* near-interface V_O in a Hf₀.₅Zr₀.₅O₂/SiO₂/Si(001) heterostructure, 1.1 Å into the amorphous Hf0.5Zr0.5O2 from interface 2, the first interface of SiO2 with Hf0.5Zr0.5O2, at a site bonded to 1 Hf + 2 Zr: DFT-HSE06 (remark: one site in one model; not converged with the cell's size; a lower structure may be missing; this method missed its lab check) effective correlation energy U (charge +1) 0.00 eV
* α-Al₂O₃ (R3̄c), interstitial W atom (Wᵢ), net spin 0 μB at charge 0 and 1 μB at charge -1: DD-r2SCAN (remark: a lower electronic state was found; one charge is never the lowest (negative U); such values missed their lab check) relaxation energy (charge 0, from the geometry of charge -1) 3.27 eV